DFT results

Within LAK on r2SCAN geometries, an O atom (neighbours Ga at 1.92 Å (which has 4 O), Zn at 1.97 Å (4 O), Zn at 2.05 Å (4 O), Zn at 2.13 Å (3 O); 2.51 Å from the defect) at an O vacancy holding one H (charge -1; as H on metal; the missing O was bonded to 1 Ga and 3 Zn; nearest metals Ga at 1.6 Å, Zn at 1.8 Å, Zn at 2.1 Å, Zn at 2.7 Å and Ga at 3.2 Å) in amorphous gallium zinc oxide with an atomic Ga:Zn ratio of 1:5 (remark: such values missed their lab check; a learned potential made the glass; metals trap two of the electrons, and in HSE06 such forms are almost never as stable as charge +1) is found to have an electric quadrupole coupling constant C_Q of the O-17 nucleus of -2.39 MHz and a ηQ of 0.66.

An O atom (bonded to 1 In and 2 Ga at 1.80 to 2.10 Å) in a-InGaZnO (In:Ga:Zn = 2:3:1) (quenched structure 6, no defects) was studied in r2SCAN (remark: such values missed their lab check; a learned potential made the glass), where its electric quadrupole coupling constant C_Q of the O-17 nucleus equals 4.70 MHz and its ηQ equals 0.45.

Within HSE06 on r2SCAN geometries, an O atom (neighbours Ga at 1.85 Å (which has 4 O), Ga at 1.90 Å (5 O), In at 2.11 Å (5 O); 2.6 Å from the defect) at an O vacancy (charge +2; the missing O was bonded to 3 Ga; nearest metals Ga at 1.8 Å, Ga at 2.1 Å, Ga at 2.8 Å, In at 3.1 Å and Ga at 3.5 Å) in amorphous indium gallium oxide with an atomic In:Ga ratio of 1:2 (remark: such values missed their lab check; a learned potential made the glass) is found to have an electric quadrupole coupling constant C_Q of the O-17 nucleus of 5.91 MHz and a ηQ of 0.16.

An O atom (bonded to 1 Ga and 2 Zn at 1.81 to 1.89 Å) in amorphous gallium zinc oxide with an atomic Ga:Zn ratio of 2:1 (quenched structure 6, no defects) was studied in r2SCAN (remark: such values missed their lab check; a learned potential made the glass), where its electric quadrupole coupling constant C_Q of the O-17 nucleus equals 3.79 MHz and its ηQ equals 0.19.

An O atom (bonded to 2 In and 1 Ga; 3.35 Å from the defect) at an O vacancy holding one H (charge -1; as H on metal; the missing O was bonded to 3 Ga; nearest metals Ga at 1.6 Å, Ga at 1.7 Å, Ga at 2.1 Å, Ga at 3.4 Å and Ga at 3.5 Å) in amorphous In-Ga-Zn oxide (In:Ga:Zn = 1:4:1) was studied in r2SCAN (remark: such values missed their lab check; a learned potential made the glass; metals trap two of the electrons, and in HSE06 such forms are almost never as stable as charge +1), where its electric quadrupole coupling constant C_Q of the O-17 nucleus equals 4.73 MHz and its ηQ equals 0.15.

Within r2SCAN, an O atom (bonded to 1 Ga and 2 Zn; to 2 Ga and 2 Zn without the defect; 2.65 Å from the defect) at an O vacancy (charge +2; the missing O was bonded to 3 Ga and 1 Zn; nearest metals Ga at 1.9 Å, Ga at 2.3 Å, Zn at 2.5 Å, Ga at 2.8 Å and Ga at 3.0 Å) in amorphous gallium zinc oxide with an atomic Ga:Zn ratio of 5:1 (remark: such values missed their lab check; a learned potential made the glass; includes a lasting rearrangement of the glass) is found to have an electric quadrupole coupling constant C_Q of the O-17 nucleus of 5.44 MHz and a ηQ of 0.69.

An O atom (bonded to 3 In and 1 Ga at 1.85 to 2.33 Å) in amorphous In-Ga oxide (In:Ga = 2:1) (defect-free, quenched sample 6) was studied in HSE06 on r2SCAN geometries (remark: such values missed their lab check; a learned potential made the glass; the sign means little, as η is near 1), where its electric quadrupole coupling constant C_Q of the O-17 nucleus equals -3.29 MHz.

An O atom (bonded to 3 Ga; to 2 Ga without the defect; 3.90 Å from the defect) at interstitial H (charge -1; as a hydroxyl; nearest metals Ga at 2.2 Å, Ga at 2.3 Å, In at 2.7 Å, Ga at 3.3 Å and Ga at 3.6 Å) in amorphous indium gallium oxide with an atomic In:Ga ratio of 1:5 was studied in r2SCAN (remark: such values missed their lab check; a learned potential made the glass; the structure isn't a minimum in HSE06; it may ionize in a larger cell; metals trap two of the electrons, and in HSE06 such forms are almost never as stable as charge +1), where its electric quadrupole coupling constant C_Q of the O-17 nucleus equals 5.45 MHz and its ηQ equals 0.27.

An O atom (bonded to 1 In, 1 Ga and 2 Zn; to 1 Ga and 2 Zn without the defect; 3.94 Å from the defect) at interstitial H (charge -1; as H on metal; nearest metals Zn at 1.7 Å, Ga at 2.0 Å, Zn at 2.0 Å, Ga at 3.1 Å and Zn at 3.2 Å) in a-InGaZnO (In:Ga:Zn = 2:1:2) was studied in LAK on r2SCAN geometries (remark: such values missed their lab check; a learned potential made the glass; usually not the lowest form at this charge), where its electric quadrupole coupling constant C_Q of the O-17 nucleus equals 1.58 MHz.

An O atom (bonded to 2 Ga and 1 Zn; to 2 Ga and 2 Zn without the defect; 3.58 Å from the defect) at interstitial H (charge -1; as a hydroxyl; nearest metals Zn at 2.4 Å, Zn at 2.5 Å, Ga at 2.6 Å, Zn at 2.7 Å and Ga at 2.9 Å) in amorphous gallium zinc oxide with an atomic Ga:Zn ratio of 1:1 was studied in HSE06 on r2SCAN geometries (remark: such values missed their lab check; a learned potential made the glass; metals trap two of the electrons), where its electric quadrupole coupling constant C_Q of the O-17 nucleus equals 4.11 MHz.

An O atom (bonded to 1 In and 3 Zn; 3.83 Å from the defect) at interstitial H (charge +1; as a hydroxyl; nearest metals Zn at 2.4 Å, In at 2.5 Å, Zn at 2.5 Å, In at 2.9 Å and Zn at 3.1 Å) in amorphous indium zinc oxide with an atomic In:Zn ratio of 2:1 was studied in r2SCAN (remark: such values missed their lab check; a learned potential made the glass), where its electric quadrupole coupling constant C_Q of the O-17 nucleus equals 2.12 MHz and its ηQ equals 0.66.

An O atom (bonded to 3 Ga; 3.82 Å from the defect) at an O vacancy (charge 0; the missing O was bonded to 4 Ga; nearest metals Ga at 1.2 Å, Ga at 1.7 Å, Ga at 2.2 Å, Ga at 2.5 Å and Ga at 3.5 Å) in amorphous Ga2O3 was studied in r2SCAN (remark: such values missed their lab check; a learned potential made the glass), where its electric quadrupole coupling constant C_Q of the O-17 nucleus equals 4.86 MHz and its ηQ equals 0.53.

Within LAK on r2SCAN geometries, an O atom (bonded to 2 Ga and 2 Zn; to 2 Ga and 1 Zn without the defect; 3.79 Å from the defect) at an O vacancy (charge +2; the missing O was bonded to 2 Ga and 1 Zn; nearest metals Zn at 2.8 Å, Ga at 2.9 Å, Ga at 3.0 Å, Zn at 3.0 Å and Ga at 3.3 Å) in amorphous gallium zinc oxide with an atomic Ga:Zn ratio of 1:2 (remark: such values missed their lab check; a learned potential made the glass; includes a lasting rearrangement of the glass) is found to have an electric quadrupole coupling constant C_Q of the O-17 nucleus of 3.09 MHz.